gallium vanadium oxide GaV$_3$O$_9$ (No. 15), element: O; an NMR calculation (GIPAW in r²SCAN-L); max. shielding tensor span Ω(¹⁷O): 972 ppm